{"compound": "AgFePt6", "space_group": "P4/mmm", "method": "rSCAN", "calculated band gap [eV]": 0.00}
{"compound": "AuI4Tl", "space_group": "C2/m", "method": "rev-vdW-DF2", "cell volume per atom [Å³ per atom]": 39.3}
{"compound": "ordered SnSe0.5Te0.5", "space_group": "Cm", "method": "rev-vdW-DF2", "median energy of optical excitations [eV]": 1.945}
{"compound": "Ag6InMg5", "space_group": "Immm", "method": "r²SCAN", "enthalpy of formation [eV atom⁻¹]": -0.19}
{"compound": "GaAl6Sb4As3", "space_group": "R3m", "system": "+3% biaxial strain in the (0001) plane", "method": "HSE", "calculated smallest direct gap [eV]": 0.825, "E_strained − E_unstrained [meV atom⁻¹]": 19.72, "average in-plane stress (σxx + σyy)/2 (tensile > 0) [GPa]": 3.785}
{"compound": "GaPu", "space_group": "I4/mmm", "method": "r²SCAN", "net magnetization [μB/atom]": 2.76}
{"compound": "SSb3Sc5", "space_group": "P63/mcm", "method": "PET-OMAD-S (machine-learned potential)", "cell volume per atom [Å³ per atom]": 20.6}
{"compound": "HfTiP", "space_group": "P-62m", "system": "+1% uniaxial strain along [11-20]", "method": "LAK", "calculated band gap [eV]": 0.00}